Calculated properties

At the level of a mean-field microkinetic model on RPBE//rev-vdW-DF2 (worse than guessing on published processes), thermal ALD, Co(tmeda)Cl₂ → SiH(CH₃)₃, Co on Co(0001) (doses: 10 Pa for 2 s then 100 Pa for 10 s, with 5 s purges, tmeda: tetramethylethylenediamine) (remark: this model missed its lab check; the model has no sink for the precursor's carbon, so any that stays limits growth; saturation is unsure, as dense layers rebuild the surface; no growth of Co, with solid C favoured; that may be false, as this functional puts deposition too far uphill) shows a net Co growth per cycle (100 °C) of 0.00 atoms/nm², a net Co growth per cycle (200 °C) of 0.00 atoms/nm², a net Co growth per cycle (300 °C) of 0.00 atoms/nm² and a net Co growth per cycle (400 °C) of 0.075 atoms/nm².